Calculated properties

Q: What does HSE06 give for orthorhombic BiZn<sub>2</sub>Sr<sub>2</sub>AsF<sub>2</sub> in Imma?
A: The calculated band gap is 0.98 eV.